Computed values

## VSbO3 [P4mm]
rev-vdW-DF2 results
remark: not the ground state
DOS within ~0.4 eV of E_F: 0.548 states/eV per atom
maximum atom-resolved spin moment: 1.224 Bohr magnetons

## ZrMoIr₂Si₂ [#26], 2 GPa
DFT-r2SCAN results
DOS within ~0.4 eV of E_F: 0.427 states/eV per atom

## LuLaRu₆Sn₄ [#191], 3 GPa
DFT (LDA) results
remark: doubtful
DOS within ~0.4 eV of E_F: 1.093 states/eV per atom

## GaIn₂B₃Sb₆ [#156]
DFT-PBEsol results
DOS within ~0.4 eV of E_F: 0.251 states/eV per atom

## Ta₂VN₃ [#143], in the unit cell of Ta₂NbN₃
DFT-PBEsol results
DOS within ~0.4 eV of E_F: 0.205 states/eV per atom

## Ta3Nb2VN6 [P3]
r2SCAN+SOC results
DOS within ~0.4 eV of E_F: 0.138 states/eV per atom

## Nb4SbAsN2 [Pc]
DFT-PBEsol results
DOS within ~0.4 eV of E_F: 0.512 states/eV per atom

## TaNbW₂S₈ [#187]
rev-vdW-DF2 results
DOS within ~0.4 eV of E_F: 0.344 states/eV per atom

## Hf3WO8 [Cmmm], -1.5% biaxial strain in the (001) plane
SCAN results
remark: doubtful
DOS within ~0.4 eV of E_F: 0.501 states/eV per atom

## LiNi₂S₄ [#227]
DFT-r2SCAN results
remark: doubtful
DOS within ~0.4 eV of E_F: 0.520 states/eV per atom

## Ta₅N₆ [#193], (10-10) biaxial strain, ε_∥ = +4.5%, ε_⊥ = 0
DFT-PBEsol results
remark: doubtful
DOS within ~0.4 eV of E_F: 0.297 states/eV per atom

## NiFe [#227]
RPBE results
DOS within ~0.4 eV of E_F: 0.973 states/eV per atom
spin polarization ratio near the Fermi energy: -57.63 %
maximum atom-resolved spin moment: 2.605 Bohr magnetons
measured: Fe0.5Ni0.5 (alloy, Fm-3m): ordered moment 2.6 μB (for Fe, neutron diffraction and magnetometry)